Simulation summary

Ta3Si5 in Pmmm
functional: PET-OMat-S (machine-learned potential)
mean atomic volume: 15.5 Å^3/atom